DFT results

Crystal & Symmetry & Functional & Remark & Result & expt. \\
\hline
BaIn$_5$ & No. 191 & r2SCAN meta-GGA & - & volume 29.6 Å³/atom & - \\
BaAgGe & No. 44 & anisotropic Eliashberg theory in r2SCAN & - & superconducting temperature by anisotropic Eliashberg theory in r2SCAN, with any correction for spin-orbit coupling 0.0 K & - \\
berndtite (tin(IV) sulfide) & No. 164 & derived from AMSET without the carriers' screening of phonons (r2SCAN's bands fitted to HSE06's, with spin-orbit coupling), and from the phonons' Boltzmann equation (r2SCAN+rVV10) & - & peak figure of merit with electrons at 900 K for the lattice scaled from 300 K 0.397 & - \\
Fe$_7$Co$_2$(12$\bar{3}$3) slab & No. 164 & r2SCAN meta-GGA & - & surface energy 2.78 J/m2 & - \\
Fe$_8$Ir & No. 148 & r2SCAN, from the optical spectrum & - & plasma energy of the free electrons 4.75 eV & - \\
La5B2O2N4 & C2/m & Meep, on r2SCAN & - & wire-grid extinction ratio at 248 nm 21.1 dB; wire-grid transmittance at 248 nm 52 % & - \\
Ti$_3$Sn$_7$O$_{20}$ & No. 65 & MPB, on r2SCAN with the gap of HSE06 & - & least pitch of two waveguides at 633 nm 966 nm & - \\
Pr3Hg8 & R-3m & r2SCAN meta-GGA & 4f levels left out & computed band gap 0.00 eV & - \\
BaSrZrSnO$_6$ & No. 216 & r2SCAN+rVV10 & - & density 6.29 g/cm³; energy above competing phases 21 meV/atom; cohesive energy 6.18 eV/atom & - \\
Zn$_2$SiTe$_4$ & No. 121 & MPB, on r2SCAN+rVV10 with the gap of HSE06 & - & shortest wavelength at which a waveguide's dispersion is anomalous 766 nm & - \\
Y$_2$SbTe & No. 166 & r2SCAN meta-GGA & - & shear modulus 37 GPa; Young's modulus 94 GPa & - \\
Ag2Se & Pnma & r2SCAN+rVV10 & - & density 8.18 g/cm³; energy above competing phases 12 meV/atom; cohesive energy 3.13 eV/atom & Ag2Se (P212121): density = 8.216 g/cm³ (288 K), cohesive energy = 2.91 eV per atom (heats of formation) \\